Within r2SCAN, tetragonal Pd2Si (I4/mmm, No. 139) is found to have a G of 45.0 GPa, a modulus of elasticity of 124 GPa, a Poisson's coefficient ν of 0.38, a crystal density of 8.71 g/cc, a bulk modulus of 173 GPa and a universal elastic anisotropy index of 0.79. In experiments on Pd2Si (hexagonal, large cell, P-62m), the density is 9.46 g/cm³.

monoclinic MnCaO2Cl (C2/m, No. 12) was studied in r²SCAN+U shifted to the HSE06 gap, where its direct absorption edge (α = 1 μm⁻¹) equals 3.03 eV, its calculated absorption threshold measured from the band-gap energy equals 0.12 eV, its direct absorption edge (α = 10 μm⁻¹) equals 3.67 eV, its direct absorption coefficient at 589 nm equals 0.00 per μm and its maximum theoretical PV efficiency for a 0.5-micrometer-thick absorber (direct absorption only) equals 3.8 %.